Computed values

At the HSE12s level, the (001) surface of NiTi in P21/m (9.3 Å film) shows a DOS within ~0.2 eV of E_F of 0.398 states/eV per atom.

According to r²SCAN, the (112̄0) surface plane of trigonal VWTaC₃ in P3m1 (4.6 Å film) has a DOS within ~0.2 eV of E_F of 0.574 states/eV per atom.

At the GAM level, cubic Nb₂VMo in Fm3̄m shows a DOS within ~0.2 eV of E_F of 1.322 states/eV per atom and an average band velocity magnitude at E_F of 4.712 10⁵ m/s.

At the r2SCAN+rVV10 level, the (101) surface plane of tetragonal Ba₄CaZn in P4/mmm (8.0 Å film) shows a DOS within ~0.2 eV of E_F of 1.843 states/eV per atom.